Calculated properties

Within GGA-PBEsol, Ca2RbCsAs2 (P4mm, #99) is found to have a lowest q = 0 optical phonon frequency ν_opt (minus sign if imaginary) of 45.48 1/cm, an orientationally averaged electronic relative permittivity εr,∞ of 6.146, a lattice thermal conductivity at 300 K, averaged over x, y and z of 1.339 W/m·K, a κL perpendicular to c at 300 K of 1.696 W/m·K, a κL,c(300 K) of 0.626 W/m·K and an isotropic average of the lattice thermal conductivity tensor at 300 K in the absence of isotopic disorder of 1.354 W/m·K.